{"formula": "wurtzite CdSe", "sg": "P63mc", "case": "+0.75% biaxial strain in the (0001) plane", "xc": "Stillinger-Weber (force field)", "remark": "without LO-TO splitting", "ω_max(Γ) [cm⁻¹]": 257}
{"formula": "rhombohedral cesium hexafluorobromate", "sg": "R-3", "case": "-2.25% uniaxial strain along [0001], other dimensions held", "xc": "GW (G₀W₀@PBEsol)", "calculated energy band gap [eV]": 7.05}
{"formula": "cubic MnCd3O4", "sg": "Pm-3m", "case": "-1.5% uniaxial strain along [001]", "xc": "PET-OMat-S (machine-learned potential)", "elastic strain energy [meV/atom]": 1.140, "longitudinal stress in uniaxial tension (+) or compression (−) [GPa]": -1.850}
{"formula": "trigonal ordered GaTe0.25Se0.5S0.25", "sg": "P3m1", "case": "P3m1 order with 25% unlike pairs", "xc": "LDA", "calculated energy band gap [eV]": 0.33}